First-principles data

| Compound | Symmetry | Theory | Remark | Enthalpy of mixing ΔH_mix from the Amm2 end members InGa₃P₃As and InAl₃P₃As [meV/atom] |
|---|---|---|---|---|
| ordered In₀.₂₅Al₀.₂₅Ga₀.₅P₀.₇₅As₀.₂₅ | Pm, No. 6 | r2SCAN+D3(BJ) | doubtful: it includes the strain energy of another functional's geometry | -0.935 |